Calculated properties

crystal	case	functional	calculated band gap [eV]
ordered Cs0.8K0.2H	(11-20) thin film, about 9 Å thick (on the ordered crystal's own axes), with Rb for the outermost Cs	HSE	3.11